Relaxed structures from a DFT study of interstitial Pd at the Lomer edge dislocation in Si (Fd-3m)

They can include metastable forms and reference structures, such as a clean host or a free molecule. Learned potentials proposed many of the starting structures, and made any amorphous part.

The defect in the dipole's cell (PdSi560), relaxed in r2SCAN:
561
Lattice="19.118 -19.3038 -1.9265 19.1181 19.3038 1.9234 0 0 15.3992" pbc="T T T"
Si 19.219 -17.24 0.001
Si 21.23 -15.861 -0.001
Si 17.428 -15.809 0.011
Si 15.893 -11.68 0
Si 19.631 -11.735 0
Si 23.467 -11.733 -0.002
Si 12.125 -11.56 -0.001
Si 25.443 -10.371 -0.002
Si 10.193 -10.296 -0.001
Si 14.047 -10.295 -0.001
Si 17.781 -10.319 -0.001
Si 21.55 -10.343 -0.002
Si 8.272 -6.476 -0.001
Si 12.109 -6.475 -0.001
Si 15.815 -6.314 -0.001
Si 19.509 -6.198 -0.002
Si 23.36 -6.177 -0.002
Si 27.262 -6.085 -0.003
Si 31.257 -6.044 -0.002
Si 10.191 -5.24 -0.001
Si 6.492 -5.025 -0.001
Si 13.89 -5.025 -0.001
Si 17.561 -4.816 -0.002
Si 21.366 -4.808 -0.002
Si 25.234 -4.743 -0.003
Si 29.216 -4.685 -0.002
Si 33.34 -4.735 -0.002
Pd 30.175 -2.363 0.004
Si 9.006 -1.245 -0.001
Si 11.386 -1.246 -0.001
Si 5.427 -0.764 0
Si 14.968 -0.763 -0.002
Si 1.573 -0.703 0
Si 18.834 -0.707 -0.002
Si 22.7 -0.665 -0.002
Si 35.96 -0.652 -0.003
Si 26.637 -0.555 -0.002
Si 32.167 -0.423 -0.004
Si 18.864 -18.586 1.924
Si 17.598 -14.466 1.935
Si 21.401 -14.492 1.925
Si 19.544 -13.094 1.929
Si 23.399 -13.134 1.924
Si 15.829 -12.991 1.926
Si 10.192 -9.016 1.924
Si 14.045 -9.012 1.925
Si 17.776 -8.985 1.925
Si 21.542 -8.956 1.925
Si 25.431 -8.947 1.931
Si 29.304 -8.924 1.923
Si 8.261 -7.75 1.925
Si 12.122 -7.749 1.924
Si 15.887 -7.625 1.925
Si 19.617 -7.563 1.924
Si 23.456 -7.572 1.926
Si 27.348 -7.5 1.933
Si 10.193 -3.994 1.924
Si 6.59 -3.725 1.924
Si 13.798 -3.724 1.924
Si 17.37 -3.46 1.923
Si 21.177 -3.44 1.924
Si 25.075 -3.355 1.928
Si 33.548 -3.336 1.915
Si 29.06 -3.203 1.935
Si 8.508 -2.478 1.924
Si 11.88 -2.479 1.925
Si 5 -2.097 1.925
Si 15.389 -2.096 1.924
Si 19.173 -2.051 1.924
Si 23.004 -2.019 1.925
Si 35.627 -2.011 1.921
Si 26.94 -1.907 1.939
Si 31.768 -1.805 1.869
Si 7.946 1.898 1.925
Si 12.446 1.898 1.924
Si 3.952 2.026 1.926
Si 16.445 2.024 1.924
Si 20.301 2.057 1.924
Si 24.098 2.099 1.923
Si 34.575 2.145 1.946
Si 27.637 2.458 1.909
Si 31.012 2.484 1.921
Si 10.195 3.115 1.924
Si 6.053 3.347 1.925
Si 14.34 3.346 1.924
Si 18.285 3.44 1.924
Si 22.113 3.461 1.923
Si 25.712 3.706 1.917
Si 32.937 3.727 1.924
Si 29.315 3.987 1.919
Si 8.256 7.486 1.924
Si 12.129 7.488 1.924
Si 16.036 7.573 1.924
Si 19.879 7.563 1.923
Si 23.615 7.618 1.922
Si 27.38 7.742 1.923
Si 10.19 8.93 1.924
Si 14.057 8.938 1.924
Si 17.956 8.958 1.924
Si 21.726 8.981 1.923
Si 25.457 9.006 1.923
Si 23.683 12.99 1.923
Si 16.111 13.137 1.924
Si 19.981 13.106 1.923
Si 18.121 14.499 1.924
Si 21.934 14.487 1.923
Si 19.208 -17.245 3.85
Si 21.222 -15.864 3.849
Si 12.123 -11.561 3.849
Si 14.045 -10.296 3.849
Si 8.273 -6.476 3.85
Si 12.111 -6.474 3.849
Si 15.819 -6.312 3.849
Si 19.518 -6.196 3.849
Si 31.283 -6.025 3.835
Si 10.192 -5.239 3.849
Si 6.492 -5.025 3.849
Si 13.893 -5.024 3.849
Si 17.568 -4.816 3.849
Si 21.379 -4.807 3.849
Si 33.352 -4.729 3.84
Si 9.003 -1.245 3.849
Si 11.384 -1.245 3.85
Si 14.968 -0.763 3.849
Si 18.835 -0.707 3.85
Si 35.923 -0.659 3.849
Si 31.983 -0.522 3.842
Si 7.551 0.547 3.849
Si 12.837 0.547 3.849
Si 3.614 0.672 3.85
Si 16.775 0.671 3.849
Si 20.644 0.714 3.849
Si 34.121 0.783 3.848
Si 28.12 1.231 3.841
Si 30.505 1.246 3.841
Si 10.195 4.576 3.849
Si 6.174 4.744 3.85
Si 14.216 4.744 3.849
Si 18.108 4.81 3.849
Si 21.925 4.817 3.848
Si 25.613 5.012 3.842
Si 33.019 5.026 3.849
Si 29.312 5.232 3.846
Si 12.155 6.041 3.849
Si 16.108 6.171 3.849
Si 19.974 6.196 3.848
Si 23.685 6.302 3.845
Si 27.392 6.467 3.847
Si 31.232 6.469 3.847
Si 17.957 10.348 3.849
Si 21.726 10.316 3.848
Si 25.457 10.29 3.848
Si 16.041 11.736 3.849
Si 19.883 11.74 3.849
Si 23.615 11.678 3.848
Si 12.13 11.817 3.847
Si 22.136 15.843 3.848
Si 18.332 15.869 3.847
Si 20.337 17.256 3.847
Si 17.401 -15.834 3.85
Si 15.891 -11.68 3.851
Si 19.631 -11.733 3.853
Si 23.465 -11.736 3.852
Si 25.441 -10.375 3.854
Si 17.78 -10.32 3.85
Si 21.55 -10.343 3.851
Si 23.38 -6.171 3.851
Si 27.332 -6.038 3.85
Si 25.265 -4.743 3.852
Si 29.304 -4.58 3.868
Si 5.419 -0.764 3.85
Si 1.553 -0.705 3.851
Si 22.702 -0.664 3.851
Si 26.633 -0.538 3.857
Si 24.51 0.771 3.853
Si 8.233 6.04 3.85
Si 14.059 10.371 3.851
Si 18.856 -18.59 5.773
Si 17.585 -14.48 5.773
Si 21.397 -14.495 5.774
Si 19.535 -13.104 5.773
Si 23.396 -13.137 5.774
Si 15.825 -12.995 5.774
Si 10.192 -9.016 5.774
Si 14.045 -9.012 5.774
Si 17.778 -8.984 5.774
Si 21.547 -8.952 5.774
Si 25.442 -8.934 5.774
Si 29.312 -8.917 5.77
Si 8.261 -7.75 5.774
Si 12.122 -7.749 5.774
Si 15.888 -7.624 5.774
Si 19.62 -7.562 5.774
Si 23.462 -7.569 5.775
Si 27.367 -7.482 5.776
Si 10.192 -3.993 5.774
Si 6.584 -3.724 5.774
Si 13.801 -3.723 5.774
Si 17.381 -3.459 5.773
Si 21.204 -3.435 5.773
Si 25.15 -3.34 5.774
Si 33.471 -3.336 5.769
Si 29.312 -3.098 5.773
Si 8.505 -2.478 5.774
Si 11.881 -2.478 5.774
Si 4.99 -2.098 5.774
Si 15.395 -2.097 5.773
Si 19.188 -2.052 5.774
Si 23.043 -2.019 5.774
Si 35.579 -2.015 5.771
Si 27.045 -1.894 5.773
Si 31.578 -1.886 5.762
Si 7.943 1.897 5.774
Si 12.445 1.898 5.774
Si 3.945 2.024 5.775
Si 16.444 2.024 5.774
Si 20.3 2.057 5.774
Si 24.094 2.102 5.776
Si 34.535 2.108 5.775
Si 27.624 2.467 5.767
Si 31.003 2.474 5.771
Si 10.194 3.115 5.774
Si 6.049 3.346 5.775
Si 14.339 3.346 5.774
Si 18.284 3.44 5.774
Si 22.11 3.463 5.775
Si 25.702 3.715 5.771
Si 32.926 3.72 5.771
Si 29.311 3.985 5.77
Si 8.257 7.487 5.776
Si 12.129 7.489 5.774
Si 16.036 7.573 5.775
Si 19.878 7.564 5.773
Si 23.615 7.616 5.771
Si 27.379 7.741 5.772
Si 10.192 8.932 5.775
Si 14.057 8.938 5.775
Si 17.956 8.958 5.774
Si 21.727 8.98 5.772
Si 25.457 9.005 5.773
Si 29.31 9.008 5.773
Si 23.684 12.99 5.773
Si 16.118 13.139 5.774
Si 19.982 13.107 5.774
Si 18.123 14.5 5.772
Si 21.934 14.487 5.773
Si 19.207 -17.246 7.696
Si 21.221 -15.866 7.697
Si 17.4 -15.835 7.695
Si 15.891 -11.68 7.697
Si 19.632 -11.733 7.694
Si 23.468 -11.732 7.697
Si 12.123 -11.561 7.698
Si 25.446 -10.369 7.697
Si 14.046 -10.296 7.698
Si 17.78 -10.32 7.697
Si 21.551 -10.343 7.695
Si 8.273 -6.475 7.699
Si 12.111 -6.474 7.698
Si 15.821 -6.311 7.698
Si 19.523 -6.194 7.698
Si 23.389 -6.165 7.698
Si 27.346 -6.028 7.697
Si 31.276 -6.024 7.697
Si 10.192 -5.239 7.699
Si 6.491 -5.025 7.699
Si 13.894 -5.024 7.698
Si 17.571 -4.816 7.698
Si 21.386 -4.806 7.698
Si 25.28 -4.738 7.697
Si 33.341 -4.731 7.697
Si 29.311 -4.562 7.697
Si 9.002 -1.245 7.698
Si 11.383 -1.245 7.699
Si 5.415 -0.765 7.699
Si 14.971 -0.764 7.698
Si 1.546 -0.708 7.699
Si 18.84 -0.708 7.698
Si 22.712 -0.665 7.698
Si 35.911 -0.664 7.696
Si 26.657 -0.544 7.697
Si 31.969 -0.542 7.697
Si 7.548 0.546 7.699
Si 12.838 0.547 7.699
Si 3.609 0.67 7.699
Si 16.777 0.67 7.698
Si 20.649 0.713 7.698
Si 24.521 0.766 7.698
Si 34.105 0.772 7.696
Si 28.122 1.239 7.697
Si 30.506 1.241 7.697
Si 10.194 4.577 7.699
Si 6.173 4.744 7.699
Si 14.215 4.745 7.699
Si 18.107 4.811 7.699
Si 21.923 4.819 7.698
Si 25.61 5.016 7.697
Si 33.016 5.02 7.697
Si 29.31 5.23 7.697
Si 8.233 6.04 7.7
Si 12.154 6.042 7.699
Si 16.107 6.172 7.7
Si 19.972 6.198 7.698
Si 23.682 6.305 7.697
Si 27.391 6.466 7.697
Si 31.231 6.466 7.697
Si 17.958 10.349 7.699
Si 21.727 10.315 7.698
Si 25.457 10.289 7.698
Si 14.058 10.379 7.697
Si 16.042 11.739 7.699
Si 19.884 11.739 7.699
Si 23.615 11.678 7.698
Si 12.131 11.835 7.695
Si 22.122 15.844 7.698
Si 18.299 15.87 7.698
Si 20.316 17.253 7.697
Si 18.864 -18.587 9.622
Si 17.597 -14.467 9.611
Si 21.4 -14.494 9.619
Si 19.543 -13.096 9.616
Si 23.398 -13.137 9.619
Si 15.829 -12.991 9.621
Si 10.193 -9.016 9.623
Si 14.046 -9.012 9.622
Si 17.778 -8.985 9.622
Si 21.545 -8.955 9.62
Si 25.442 -8.934 9.62
Si 29.311 -8.917 9.624
Si 8.262 -7.75 9.623
Si 12.123 -7.749 9.623
Si 15.888 -7.625 9.622
Si 19.62 -7.563 9.621
Si 23.461 -7.571 9.619
Si 27.367 -7.481 9.619
Si 10.192 -3.993 9.623
Si 6.584 -3.724 9.624
Si 13.801 -3.723 9.623
Si 17.38 -3.459 9.622
Si 21.204 -3.436 9.622
Si 25.15 -3.34 9.62
Si 33.471 -3.336 9.625
Si 29.312 -3.098 9.621
Si 8.505 -2.478 9.623
Si 11.881 -2.478 9.623
Si 4.99 -2.098 9.624
Si 15.395 -2.097 9.623
Si 19.188 -2.052 9.623
Si 23.043 -2.019 9.622
Si 35.579 -2.015 9.623
Si 27.045 -1.894 9.621
Si 31.578 -1.886 9.632
Si 7.943 1.897 9.623
Si 12.446 1.897 9.623
Si 3.945 2.024 9.623
Si 16.444 2.024 9.623
Si 20.3 2.057 9.622
Si 24.094 2.102 9.62
Si 34.534 2.107 9.618
Si 27.624 2.467 9.626
Si 31.003 2.473 9.624
Si 10.194 3.114 9.623
Si 6.049 3.345 9.623
Si 14.339 3.346 9.623
Si 18.285 3.44 9.623
Si 22.11 3.463 9.621
Si 25.702 3.714 9.623
Si 32.926 3.719 9.623
Si 29.311 3.985 9.623
Si 8.259 7.49 9.623
Si 12.13 7.491 9.624
Si 16.035 7.576 9.624
Si 19.878 7.563 9.623
Si 23.616 7.616 9.624
Si 27.38 7.741 9.622
Si 10.195 8.937 9.623
Si 14.056 8.944 9.624
Si 17.956 8.958 9.624
Si 21.727 8.979 9.623
Si 25.457 9.005 9.622
Si 29.31 9.008 9.622
Si 23.682 12.991 9.622
Si 16.114 13.142 9.624
Si 19.98 13.108 9.623
Si 18.117 14.5 9.623
Si 21.931 14.487 9.623
Si 19.218 -17.241 11.545
Si 21.23 -15.862 11.546
Si 17.428 -15.809 11.535
Si 15.893 -11.68 11.546
Si 19.63 -11.735 11.545
Si 23.465 -11.736 11.543
Si 12.125 -11.56 11.548
Si 25.441 -10.376 11.54
Si 14.047 -10.296 11.547
Si 17.781 -10.319 11.546
Si 21.55 -10.344 11.545
Si 8.273 -6.476 11.548
Si 12.111 -6.475 11.548
Si 15.819 -6.313 11.547
Si 19.518 -6.197 11.546
Si 23.379 -6.172 11.543
Si 27.332 -6.037 11.545
Si 10.192 -5.24 11.548
Si 6.492 -5.025 11.548
Si 13.893 -5.025 11.548
Si 17.568 -4.816 11.547
Si 21.379 -4.807 11.546
Si 25.265 -4.743 11.542
Si 29.305 -4.579 11.528
Si 9.003 -1.245 11.548
Si 11.384 -1.245 11.548
Si 5.419 -0.764 11.548
Si 14.969 -0.763 11.547
Si 1.553 -0.706 11.548
Si 18.836 -0.708 11.546
Si 22.703 -0.664 11.544
Si 35.922 -0.659 11.545
Si 26.633 -0.539 11.538
Si 7.551 0.547 11.548
Si 12.837 0.547 11.548
Si 3.614 0.671 11.549
Si 16.775 0.671 11.547
Si 20.644 0.714 11.546
Si 24.51 0.771 11.543
Si 34.121 0.782 11.545
Si 10.195 4.576 11.547
Si 6.175 4.744 11.547
Si 14.216 4.744 11.548
Si 18.108 4.81 11.547
Si 21.925 4.817 11.548
Si 33.019 5.025 11.545
Si 29.312 5.232 11.548
Si 8.234 6.04 11.547
Si 12.155 6.042 11.548
Si 16.108 6.171 11.547
Si 19.974 6.196 11.548
Si 23.685 6.302 11.55
Si 27.392 6.466 11.547
Si 31.232 6.469 11.546
Si 17.957 10.349 11.548
Si 21.726 10.317 11.547
Si 25.457 10.29 11.547
Si 16.042 11.738 11.548
Si 19.883 11.74 11.548
Si 23.615 11.678 11.547
Si 22.122 15.844 11.548
Si 18.299 15.87 11.549
Si 20.316 17.253 11.548
Si 31.283 -6.024 11.56
Si 33.352 -4.729 11.554
Si 31.982 -0.522 11.552
Si 28.12 1.231 11.553
Si 30.505 1.246 11.553
Si 25.613 5.011 11.552
Si 14.058 10.379 11.55
Si 12.131 11.835 11.552
Si 34.576 2.145 13.446
Si 18.888 -18.584 13.473
Si 17.595 -14.47 13.472
Si 21.402 -14.492 13.472
Si 19.542 -13.097 13.472
Si 23.399 -13.134 13.471
Si 15.831 -12.99 13.473
Si 10.192 -9.016 13.473
Si 14.045 -9.013 13.473
Si 17.776 -8.986 13.472
Si 21.542 -8.957 13.47
Si 25.431 -8.948 13.463
Si 29.304 -8.924 13.472
Si 8.261 -7.75 13.473
Si 12.122 -7.749 13.473
Si 15.887 -7.625 13.472
Si 19.617 -7.563 13.471
Si 23.456 -7.573 13.469
Si 27.348 -7.5 13.461
Si 10.194 -3.994 13.473
Si 6.59 -3.725 13.473
Si 13.799 -3.724 13.473
Si 17.37 -3.461 13.472
Si 21.177 -3.44 13.471
Si 25.076 -3.355 13.466
Si 33.546 -3.336 13.479
Si 29.068 -3.198 13.46
Si 8.508 -2.478 13.473
Si 11.88 -2.479 13.473
Si 5 -2.097 13.474
Si 15.389 -2.096 13.472
Si 19.173 -2.052 13.472
Si 23.005 -2.02 13.47
Si 35.626 -2.012 13.473
Si 26.942 -1.907 13.456
Si 31.763 -1.809 13.524
Si 7.946 1.898 13.473
Si 12.446 1.898 13.473
Si 3.952 2.026 13.472
Si 16.445 2.024 13.472
Si 20.301 2.057 13.472
Si 24.098 2.099 13.473
Si 27.637 2.457 13.484
Si 31.012 2.484 13.473
Si 10.196 3.115 13.473
Si 6.053 3.347 13.472
Si 14.34 3.346 13.473
Si 18.285 3.44 13.473
Si 22.113 3.461 13.473
Si 25.712 3.706 13.477
Si 32.937 3.727 13.47
Si 29.315 3.987 13.475
Si 8.257 7.486 13.472
Si 12.13 7.489 13.473
Si 16.036 7.573 13.472
Si 19.879 7.563 13.473
Si 23.615 7.617 13.472
Si 27.38 7.742 13.472
Si 10.192 8.932 13.473
Si 14.057 8.938 13.472
Si 17.956 8.958 13.473
Si 21.726 8.981 13.472
Si 25.457 9.006 13.472
Si 29.311 9.008 13.471
Si 23.684 12.991 13.471
Si 16.118 13.139 13.474
Si 19.982 13.107 13.472
Si 18.123 14.5 13.474
Si 21.934 14.487 13.473
Si 7.556 0.548 15.398
Si 12.837 0.547 15.398
Si 3.626 0.674 15.399
Si 16.774 0.671 15.398
Si 20.642 0.714 15.397
Si 24.514 0.764 15.397
Si 34.232 0.868 15.395
Si 28.151 1.199 15.397
Si 30.552 1.237 15.397
Si 10.195 4.576 15.398
Si 6.174 4.744 15.398
Si 14.216 4.744 15.398
Si 18.109 4.81 15.398
Si 21.925 4.816 15.398
Si 25.612 5.015 15.397
Si 33.023 5.026 15.396
Si 29.314 5.236 15.397
Si 8.234 6.04 15.398
Si 12.155 6.041 15.398
Si 16.108 6.171 15.398
Si 19.974 6.196 15.398
Si 23.683 6.304 15.397
Si 27.392 6.468 15.397
Si 31.235 6.47 15.396
Si 17.957 10.348 15.398
Si 21.726 10.317 15.397
Si 25.457 10.29 15.397
Si 14.059 10.371 15.397
Si 16.041 11.736 15.398
Si 19.883 11.74 15.397
Si 23.615 11.678 15.397
Si 12.13 11.818 15.401
Si 22.136 15.843 15.398
Si 18.331 15.87 15.399
Si 20.337 17.255 15.399
